First-principles data

* FrRb2TaO4 (I-42m), +1% biaxial strain in the (001) plane: HSE06 calculated band gap 4.80 eV